zinc-blende gallium phosphide (F4̄3m), substitutional chromium impurity at the gallium site, charge 0, spin 3/2, about C3v symmetry, nucleus: Cr with 4 P at 2.36 to 2.38 Å, part of the defect and with the most spin; PBEsol on HSE06 geometries (remark: not checked against measurements); quadrupole coupling eQVzz/h of ⁵³Cr 26.8 MHz
magnesium oxide (MgO) (Fm3̄m), substitutional chromium impurity at the magnesium site, charge +1, spin 3/2, about Oh symmetry, nucleus: Cr with 6 O at 2.02 Å, part of the defect and with the most spin; r2SCAN on HSE06 geometries (remark: not checked against measurements); quadrupole coupling eQVzz/h of ⁵³Cr 0.00 MHz